Calculated properties

As2SeTe2 [R-3m, no. 166], temperature: 900, carriers: electrons, doping: 19 / r2SCAN meta-GGA / share of polar phonons in the pure crystal's scattering of electrons at 900 K 82 % / rate at which polar phonons scatter electrons in the pure crystal at 900 K 101.6 per ps / conductivity with 10¹⁹ electrons per cm³ at 900 K by AMSET 75 S/cm / electrons' deformation potential 4.5 eV / electronic permittivity, as AMSET was given it 32.9
Ni13Zn3 [Im-3m, no. 229] / r2SCAN meta-GGA / bulk modulus 196 GPa
O4SbTl [P21/c, no. 14] / r2SCAN meta-GGA / density 8.34 g/cm³ / energy above competing phases 6 meV/atom / cohesive energy 3.91 eV/atom
Ga2La2Si3 [C2/m, no. 12] / r2SCAN meta-GGA / net magnetic moment 0.0 μB per atom
MnFeCo2 [Fm-3m] / r2SCAN meta-GGA / density 8.27 g/cm³ / energy above competing phases 19 meV/atom / cohesive energy 4.52 eV/atom / states at Fermi level 0.38 per eV per atom
ordered Ge0.125Si0.875O2 [P3121, no. 152] / Boltzmann equation in r2SCAN / mean width of the phonons, as a share of their frequency, at 300 K by the Boltzmann equation in r2SCAN 1.80 %
In2Te [R-3m, no. 166] / r2SCAN+rVV10 / volume 30 Å³ per atom
TaW7 [P4/mmm, no. 123] / r2SCAN meta-GGA / density 18.95 g/cm³ / energy above competing phases 0 meV/atom / cohesive energy 8.03 eV/atom / states at Fermi level 0.31 per eV per atom
Sc5Sb4Te [Immm] / r2SCAN+rVV10, from the Fermi surface / mean plasma frequency 3.03 eV
Cu5Li2O14Si4 [P-1, no. 2] / r2SCAN+U (remark: with a line 93% as strong at 983 cm⁻¹) / frequency of the strongest infrared line 902 cm⁻¹
CdBeGe2N4 [I-4] / Meep, on r2SCAN with the gap of HSE06 / wire-grid extinction ratio at 193 nm 21.6 dB / wire-grid transmittance at 193 nm 20 %
SnZr8 [I4/mmm, no. 139] / the Boltzmann equation for a metal (on r2SCAN's electron-phonon coupling, with PBEsol's spin-orbit correction) / mean free path of electrons at 300 K in r2SCAN, with any correction for spin-orbit coupling 2.0 nm / phonon-limited resistivity at 300 K 90.60 μΩ cm / resistivity at 300 K of a square wire 8 nm wide in r2SCAN, with any correction for spin-orbit coupling 105.2 μΩ cm / Drude lifetime of the electrons at 300 K in r2SCAN, with any correction for spin-orbit coupling 5.7 fs / ratio of the highest to the lowest resistivity by direction in r2SCAN, with any correction for spin-orbit coupling 1.19 / phonon-limited resistivity at 300 K along the best direction in r2SCAN, with any correction for spin-orbit coupling 85.82 μΩ cm
Cu6LaPd6 [Immm, no. 71] / r2SCAN, for the best-conducting or the mean polarisation (remark: above a zero of ε1 at 2.31 eV that is too damped to count) / energy of the lowest plasmon for the best-conducting or the mean polarisation 7.96 eV
NiPd3Si4 [P21/m, no. 11] / anisotropic Eliashberg theory in r2SCAN / superconducting temperature by anisotropic Eliashberg theory in r2SCAN 0.2 K
Cu3LaSe3 [P-31m, no. 162] / HSE06 hybrid DFT / electronic permittivity 8.16 / lowest optical vibration at Γ 58 cm⁻¹ / highest vibration at Γ, with the longitudinal shift 206 cm⁻¹
Dy3GaS6 [Cmc21, no. 36] / r2SCAN meta-GGA / formation energy -2.0 eV per atom